r2SCANh, of the electrons alone, at long wavelengths predicts that MgZnIn4Ge2N8 [P-4, No. 81] has an optical birefringence of 0.034 and a refractive index of 2.451.
HSE06+D3, of the electrons alone, at long wavelengths predicts that GeSbSe2F [C2/m, No. 12] has an optical birefringence of 0.693 and a refractive index of 3.194.
HSE06, of the electrons alone, at long wavelengths gives Ti3O4(TeO3)2 [P-1] an optical birefringence of 0.224 and a refractive index of 2.277.
r2SCANh, of the electrons alone, at long wavelengths gives Mg2Ga2(CN2)5 [P-1, No. 2] an optical birefringence of 0.406 and a refractive index of 1.776.
r2SCAN, of the electrons alone, at long wavelengths predicts that MoAl2As2S2 [R3m] has an optical birefringence of 1.112 and a refractive index of 3.153.
HSEsol, of the electrons alone, at long wavelengths predicts that Ga4SiTe4 [I-4] has an optical birefringence of 0.021 and a refractive index of 3.144.
r2SCANh, of the electrons alone, at long wavelengths predicts that SrBe(CN2)2 [I4/mcm] has an optical birefringence of 0.502 and a refractive index of 1.814.
Experimentally, CaAl4O7 (C2/c) has a size of the birefringence of 0.035 (monoclinic, single crystal, at 589 nm) and a refractive index of 1.64 (single crystal, approximate, 0.4% Nd). r2SCAN, of the electrons alone, at long wavelengths gives grossite calcium dialuminate an optical birefringence of 0.035 and a refractive index of 1.637.
B3LYP, of the electrons alone, at long wavelengths predicts that MgGe3Se4 [R3, No. 146] has an optical birefringence of 0.116 and a refractive index of 2.966.
r2SCAN, of the electrons alone, at long wavelengths gives Ba2InPaS6 [P2_1/c, No. 14] an optical birefringence of 0.019 and a refractive index of 2.526.
r2SCANh, of the electrons alone, at long wavelengths gives LiN3 (lithium azide) [C2/m, No. 12] an optical birefringence of 0.525 and a refractive index of 1.653.
r2SCAN, of the electrons alone, at long wavelengths gives Hf15SiO32 [I-42m] an optical birefringence of 0.083 and a refractive index of 2.142.
r2SCAN, of the electrons alone, at long wavelengths predicts that HfO(SeO3) [Pnma] has an optical birefringence of 0.112 and a refractive index of 1.909.
r2SCAN, of the electrons alone, at long wavelengths predicts that Li3MgZrNb3W4O24 [Pmm2, No. 25] has an optical birefringence of 0.213 and a refractive index of 2.206.
r2SCAN, of the electrons alone, at long wavelengths gives Sr2ThSi2O8 [R-3m, No. 166] an optical birefringence of 0.010 and a refractive index of 1.881.
r2SCAN+U, of the electrons alone, at long wavelengths gives Ti2WO7 [C2/m, No. 12] an optical birefringence of 0.140 and a refractive index of 2.371.